DFT results

| Formula | System | Method | Remark | Result |
|---|---|---|---|---|
| silanol-terminated SiO2 (α-cristobalite, (101) face) with 4.9 single ≡Si–OH sites per nm² | Hf atom (in C6H18HfN3; bonded to 3 N, and to 2 O of the surface) of the adsorbed product of the step O-Hf(NEtMe)3* + NH3 → O-Hf(NH2)(NEtMe)2* + HNEtMe (earlier: Hf(NEtMe)4 binds at O-H and loses NEtMe as HNEtMe), adsorbate coverage of 0.61 per nm² | r²SCAN+rVV10 | the product may have lower forms | shortest bond length Hf-N 2.01 Å; longest bond length Hf-N 2.10 Å; shortest bond length Hf-O (to the surface) 1.98 Å; longest bond length Hf-O (to the surface) 2.53 Å; height above the adsorbate-free surface's top heavy atom 1.4 Å |
| unfunctionalized (10-10) face of ZnO in the wurtzite structure | Hf atom (in C9H24HfN3; bonded to 3 N, and to 2 O of the surface) of the adsorbed product of the step Hf(NEtMe)4 → Hf(NEtMe)3* + NEtMe*, adsorbate coverage of 0.75 per nm² | r²SCAN+rVV10 | the product may have lower forms | shortest bond length Hf-N 2.08 Å; longest bond length Hf-N 2.28 Å; shortest bond length Hf-O (to the surface) 1.96 Å; longest bond length Hf-O (to the surface) 2.12 Å; height above the adsorbate-free surface's top heavy atom 1.8 Å |
| (OH + H)/Si(100)-(2×1) (one pair per dimer, all OH on one side of the row) | Hf atom (in C12H33HfN4; bonded to 4 N, and to O of the surface) of reacted Hf(NEtMe)4 (turned into C12H33HfN4 (with H from the slab, on O)), adsorbate coverage of 0.42 per nm² | r²SCAN+rVV10 | other products may be lower | shortest bond length Hf-N 2.01 Å; longest bond length Hf-N 2.41 Å; bond length Hf-O (to the surface) 2.06 Å; height above the adsorbate-free surface's top heavy atom 2.1 Å |
| hydroxylated monoclinic HfO2(-111), with 2.3 terminal OH and 2.3 bridging OH per nm² | Hf atom (in C6H18HfN3O3; bonded to 3 N and O, and to 2 O of the surface) of the adsorbed product of the step O-Hf(NMe2)3* + O3 → O-Hf(NMe2)2(NMeCH2-OOOH)* (earlier: Hf(NMe2)4 binds at O-H and loses NMe2 as HNMe2), coverage 0.76 per nm² | r²SCAN+rVV10 | the product may have lower forms | shortest bond length Hf-N 2.05 Å; longest bond length Hf-N 2.25 Å; bond length Hf-O 2.36 Å; shortest bond length Hf-O (to the surface) 1.94 Å; longest bond length Hf-O (to the surface) 2.22 Å; height above the adsorbate-free surface's top heavy atom 0.9 Å |
| amorphous Al2O3 with 7.2 OH per nm² | Hf atom (in C12H33HfN4; bonded to 4 N, and to O of the surface) of reacted Hf(NEtMe)4 (turned into C12H33HfN4 (with H from the slab, on O)), coverage 0.45 per nm² | r²SCAN+rVV10 | one small patch, and a learned potential made the glass; the surface is metastable, as it has a lower form; other products may be lower | shortest bond length Hf-N 2.04 Å; longest bond length Hf-N 2.33 Å; bond length Hf-O (to the surface) 2.18 Å; height above the adsorbate-free surface's top heavy atom 1.6 Å |
| O-covered Mo(110) (0.50 ML, threefold sites, 2×1) | Hf atom (bonded to 4 N, and to 2 O of the surface) of intact adsorbed Hf(NMe2)4, adsorbate coverage of 0.89 per nm² | r²SCAN+rVV10 | partly dissociated, with a bond stretched by over 18%; at best metastable, as a reacted form is lower | shortest bond length Hf-N 2.05 Å; longest bond length Hf-N 2.45 Å; shortest bond length Hf-O (to the surface) 2.18 Å; longest bond length Hf-O (to the surface) 2.24 Å; height above the adsorbate-free surface's top heavy atom 1.8 Å |